DFT results

With rev-vdW-DF2, we obtain for an isolated sheet of C (carbon) [R-3m, rhombohedral] (2 layers thick) a cleaving energy of 0.4 J m-2.
Calculations on a sheet of TiSnSSe3 [Cm] (1 layer) with LDA yield a cleaving energy of 0.3 J m-2.
With PET-MAD-S 1.6+D3(BJ) (machine-learned potential), we obtain for a sheet of Zr3Se2S4 [P-1] (2 layers) a cleaving energy of 0.4 J m-2.
With PET-OMAD-S+D3(BJ) (machine-learned potential), we obtain for an isolated sheet of β-zirconium nitride chloride (2 layers thick) a cleaving energy of 0.4 J m-2.
With PBE+D3(BJ), we obtain for an isolated sheet of GaSbSe2Te [R3m, rhombohedral] (3 layers thick) a cleaving energy of 0.4 J m-2.
With PET-MAD-S 1.6 (machine-learned potential), we obtain for an isolated sheet of ordered Sn0.5Ge0.5F2 [P21, monoclinic] (2 layers thick) (remark: doubtful: it includes the strain energy of another functional's geometry) a cleaving energy of 0.2 J m-2.
With PBE+D3(BJ), we obtain for an isolated sheet of Hg2GeO4 [Fddd, orthorhombic] (1L) (remark: doubtful) a cleaving energy of 0.9 J m-2.
With PBE+D3(BJ), we obtain for an isolated sheet of Bi2Te2Se [R-3m, rhombohedral] (2 layers thick) a cleaving energy of 0.4 J m-2.
With r2SCAN+rVV10, we obtain for an isolated sheet of ordered GeSb2Se0.5Te3.5 [Cm, monoclinic] (1L) a cleaving energy of 0.3 J m-2.
Calculations on an isolated sheet of β-molybdenum ditelluride (2 layers thick) with LDA yield a cleaving energy of 0.3 J m-2.
Calculations on an isolated sheet of 6R-lead(II) iodide (3 layers thick) with LDA yield a cleaving energy of 0.1 J m-2.
Calculations on a sheet of WMoSe4 [Pmma] (1 layer) with r2SCAN+D3(BJ) yield a cleaving energy of 0.4 J m-2.